orthorhombic ScHfAg (Cmcm) by DFT-r2SCAN -> avg. Bader vol. (Sc) 12.6 Å³, avg. Bader vol. (Hf) 23.9 Å³, avg. Bader vol. (Ag) 25.6 Å³
monoclinic MnRuAs₆ (C2/m) by DFT-r2SCAN -> magnitude of the Ru quadrupole coupling constant 12.9 MHz, maximum ruthenium nuclear quadrupole resonance (NQR) frequency 3.75 MHz